rhombohedral KS2Tb (R-3m), (11-20) slab, 8.0 Å film by HSE (remark: doubtful) -> theoretical VBM–CBM gap 3.23 eV
trigonal CoCuIrRh (P3m1), (11-20) slab, 7.9 Å film by r²SCAN -> DOS within ~0.2 eV of EF 0.775 states/eV per atom, DOS spin polarization near EF -17.97 %, largest on-site spin moment 2.303 μ_B
tetragonal MgS2Zn (P-4m2), Sb-on-Zn substitution, 1 in 8 by LMBJ -> total spin moment ms of the cell 1 μ_B, largest on-site spin moment 0.286 μ_B
orthorhombic Al6Co4NiRh (Imm2) by HISS (remark: doubtful) -> ΔH_mix relative to Rh5NiAl6 (Immm) and Co5NiAl6 (Immm) -35.52 meV atom⁻¹